DFT results

Compound & Symmetry & Case & Method & Remark & Result \\
\hline
ordered Sn0.25Ge0.75 & P-4m2 & neutral antisite Sn on the Ge sublattice (next to 4 Ge), Ge-rich limit, 32-atom supercell & DFT (r2SCAN) & doubtful: it includes the strain energy of another functional's geometry & formation enthalpy -0.20 eV \\
umangite (Cu3Se2) & - & (100)-oriented surface, 9.4 Å thick film & r²SCAN+D3(BJ) & - & theoretical band gap 0.00 eV \\
HgPb2Sn(010) surface & Cm & 3.4 Å thick film & DFT-PBEsol & doubtful & DOS(EF) 0.396 states/eV per atom \\
AgSe & F-43m & (110) surface, 6.2 Å film & CHGNet 0.3.0 (machine-learned potential) & - & surface energy per unit area 0.16 J/m^2 \\